DFT results

Crystal	Symmetry	System	Method	Result
(103)-oriented ThCr2Si2-type SrRh₂As₂ surface	-	Rh termination above As	r²SCAN	mean in-plane tensile surface stress 0.3 N/m
(011)-oriented monoclinic Ba₂Bi₂O₅ surface	P2₁/c	Bi termination above O, from the bulk band edges	r²SCAN	EA 1.74 eV